Crystal, Space group, Functional, Result
Fe2NiRu5, I4/mmm, PET-OMat-S (machine-learned potential), ΔEf 0.16 eV atom⁻¹
Rb2Mg2PSb, P4mm, PBEsol, bulk modulus K 24 GPa
Mo3WIr2Ni2, Fmm2, LDA, N(E) within ~0.4 eV of EF 0.762 states/eV per atom
Ca2SiS4, Ama2, r²SCAN, mean atomic volume 22.7 Å³/atom